crystal & theory & remark & ΔE of reaction with adsorbates at infinite separation [eV] \\
\hline
SiBrI* → SiBr* + I* on Si-terminated HfSi(210) (b < c < a) & r2SCAN+rVV10//rev-vdW-DF2 & not checked against measurements & -0.14 \\